Calculated properties

gas-phase dissociative ionization e⁻ + TiPhCl3 → TiPhCl2⁺ (rearranged) + Cl + 2 e⁻ by ωB97M-V//ωB97X-D3(BJ) (remark: not checked against measurements) → thermochemical threshold energy at 0 K 11.67 eV
reaction CF₃CH=CHF(g) + e⁻ → CF₃CHCF(g) + H⁺(g) + 2e⁻, parent molecule: (E)-1,3,3,3-tetrafluoropropene by ωB97M-V//ωB97X-D3(BJ) → thermochemical threshold energy at 0 K 18.33 eV
dissociative attachment process e + GeH₂I → H + GeHI⁻ in the gas phase by B2GP-PLYP-D3(BJ)//ωB97X-D3(BJ) (remark: not checked against measurements) → thermochemical threshold energy at 0 K 0.40 eV
the gas-phase dissociative ionization e⁻ + Hdmap → (CH3)2NCH2C(CH3)OH⁺ (rearranged) + H + 2 e⁻, parent molecule: 1-dimethylamino-2-propanol by B2GP-PLYP-D3(BJ)//ωB97X-D3(BJ) (remark: this method's mean absolute error is over its lab check's limit) → thermochemical threshold energy at 0 K 8.62 eV
electron-induced dipolar dissociation (DD) of an isolated Bi(OH) molecule into Bi⁺ and [OH]⁻ by B2GP-PLYP-D3(BJ)//ωB97X-D3(BJ) (remark: not checked against measurements; an atom's spin-orbit lowering may be too small) → thermochemical threshold energy at 0 K 8.24 eV
gas-phase ion-pair formation e⁻ + SiH3(iPr-amd) → SiH3⁻ + iPr-amd⁺ (rearranged) + e⁻, iPr-amd: N,N'-diisopropylacetamidinato by B2GP-PLYP-D3(BJ)//ωB97X-D3(BJ) (remark: not checked against measurements) → thermochemical threshold energy at 0 K 8.11 eV
the gas-phase dissociative ionization e⁻ + Al(nPr)Cl2 → Al(nPr)Cl + Cl⁺ + 2 e⁻ by PBE0-D3(BJ)//ωB97X-D3(BJ) (remark: not checked against measurements) → thermochemical threshold energy at 0 K 17.93 eV
gas-phase dissociative ionization e⁻ + HfF4(SMe2) → HfF4 + Me2S⁺ + 2 e⁻ by B2GP-PLYP-D3(BJ)//ωB97X-D3(BJ) (remark: not checked against measurements) → thermochemical threshold energy at 0 K 9.37 eV
gas-phase ion-pair formation e⁻ + ZrCl2(OtBu) → ZrCl(OtBu)⁺ + Cl⁻ + e⁻ by ωB97M-V//ωB97X-D3(BJ) (remark: not checked against measurements) → thermochemical threshold energy at 0 K 8.06 eV
gas-phase dissociative ionization e⁻ + Hguan → CH3CHNHC(N(CH3)2)NCH(CH3)2 + CH3⁺ + 2 e⁻, parent molecule: N,N'-diisopropyl-N'',N''-dimethylguanidine by PBE0-D3(BJ)//ωB97X-D3(BJ) → thermochemical threshold energy at 0 K 13.33 eV
the gas-phase dissociative ionization e⁻ + CoF2(OH) → CoF(OH) + F⁺ + 2 e⁻ by PBE0-D3(BJ)//ωB97X-D3(BJ) (remark: not checked against measurements) → thermochemical threshold energy at 0 K 20.65 eV
gas-phase dissociative ionization e⁻ + MoCl2(NMe2) → MoCl(NMe2)⁺ + Cl + 2 e⁻ by B2GP-PLYP-D3(BJ)//ωB97X-D3(BJ) (remark: not checked against measurements) → thermochemical threshold energy at 0 K 11.23 eV
gas-phase dissociative ionization e⁻ + BH2Me → BH2⁺ + CH3 + 2 e⁻ by PBE0-D3(BJ)//ωB97X-D3(BJ) (remark: not checked against measurements) → thermochemical threshold energy at 0 K 12.85 eV
gas-phase dissociative ionization e⁻ + GeEt2 → GeEt⁺ + C2H5 + 2 e⁻ by PBE0-D3(BJ)//ωB97X-D3(BJ) (remark: not checked against measurements) → thermochemical threshold energy at 0 K 9.28 eV
gas-phase reaction e + CoBr(CO)₃ → CO⁺ + CoBr(CO)₂ + 2e by PBE0-D3(BJ)//ωB97X-D3(BJ) (remark: not checked against measurements; a ground state's spin is unsure) → thermochemical threshold energy at 0 K 14.97 eV
SiH₂(OSiH₃)⁺ formation from gas-phase (SiH₃)₂O (e⁻ + (SiH₃)₂O → SiH₂(OSiH₃)⁺ + H + 2e⁻) by B2GP-PLYP-D3(BJ)//ωB97X-D3(BJ) (remark: not checked against measurements) → thermochemical threshold energy at 0 K 10.86 eV
the gas-phase dissociative electron attachment e⁻ + GeMe3Cl → GeMe2Cl⁻ + CH3 by CCSD(T)//ωB97X-D3(BJ) (remark: not checked against measurements) → thermochemical threshold energy at 0 K 1.41 eV
gas-phase dissociative ionization e⁻ + Se(vinyl)2 → Se(vinyl)⁺ (rearranged) + C2H3 + 2 e⁻ by ωB97M-V//ωB97X-D3(BJ) (remark: not checked against measurements; a ground state's spin is unsure) → thermochemical threshold energy at 0 K 11.54 eV
gas-phase dissociative ionization e⁻ + TeMe(vinyl) → TeMe⁺ + C2H3 + 2 e⁻ by r2SCAN-D4//ωB97X-D3(BJ) (remark: not checked against measurements) → thermochemical threshold energy at 0 K 10.79 eV
dissociative attachment process e + GeH(CF₃) → H + Ge(CF₃)⁻ in the gas phase by CCSD(T)//ωB97X-D3(BJ) (remark: not checked against measurements) → thermochemical threshold energy at 0 K 1.15 eV
dissociative attachment process e + MnI(CO)₅ → I + Mn(CO)₅⁻ in the gas phase by r2SCAN-D4//ωB97X-D3(BJ) (remark: not checked against measurements; the double hybrid and the other functionals disagree) → thermochemical threshold energy at 0 K -0.59 eV
gas-phase ion-pair formation e⁻ + tBuOH → OtBu⁺ (rearranged) + H⁻ + e⁻, parent molecule: tert-butanol by r2SCAN-D4//ωB97X-D3(BJ) (remark: not checked against measurements) → thermochemical threshold energy at 0 K 9.50 eV
gas-phase dissociative electron attachment e⁻ + n-C5H12 → nBu⁻ + CH3, parent molecule: pentane by CCSD(T)//ωB97X-D3(BJ) (remark: not checked against measurements) → thermochemical threshold energy at 0 K 3.75 eV
gas-phase dissociative electron attachment e⁻ + Ru(allyl)I(CO) → RuI(CO)⁻ + allyl by B2GP-PLYP-D3(BJ)//ωB97X-D3(BJ) (remark: not checked against measurements) → thermochemical threshold energy at 0 K 0.92 eV